crystal  symmetry  case  functional  remark  result  experiment
tetragonal TiHfCN  P4/mmm  +2% (001) biaxial strain  PBE  without LO-TO splitting  maximum zone-center phonon frequency (no LO-TO splitting) 584 cm-1  -
L10 CoNi  -  -  PBEsol  -  DOS near EF (about ±0.2 eV) 1.118 states/eV per atom; average Fermi velocity 3.314 10⁵ m/s; spin polarisation in the vicinity of the Fermi level -73.02 %; largest atomic spin magnetic moment 1.671 μB; ΔE (vs. P2/m phase) 2.64 meV per atom  CoNi (Fm-3m): ordered moment 1.8 μB (for Co, neutron diffraction)
trigonal InHfZr₃AlN₂  P3m1  -  SevenNet-0 (machine-learned potential)  without LO-TO splitting  maximum zone-center phonon frequency (no LO-TO splitting) 420 cm-1  -
Sb2POCl  P4/nmm  -  LDA  -  DOS near EF (about ±0.2 eV) 0.168 states/eV per atom  -
PtS2  P-3m1  +2% biaxial strain in the (0001) plane, other dimensions held  PBE+D3(BJ)  -  E_strain 12.02 meV per atom; mean in-plane stress σ∥ (positive = tensile) 5.464 GPa  -
Rb2Ni3PbF12  R-3m  -  PBE+U  -  total magnetic moment per atom 0.11 μB/atom  -
InGaAlP3  P3m1  on the lattice of InGaAlAs3  PET-OMat-S (machine-learned potential)  -  polycrystalline shear modulus in the Voigt-Reuss-Hill approximation 36.31 GPa; VRH Young's modulus 82.64 GPa; C11 89.65 GPa; C12 14.37 GPa; C13 9.08 GPa; C33 98.09 GPa  -
cubic CoFe  Pm3̄m  -  PBEsol  -  DOS near EF (about ±0.2 eV) 0.753 states/eV per atom; average Fermi velocity 3.319 10⁵ m/s; spin polarisation in the vicinity of the Fermi level -64.65 %; polycrystalline shear modulus in the Voigt-Reuss-Hill approximation 98.91 GPa; VRH Young's modulus 257.5 GPa; C11 291.7 GPa  -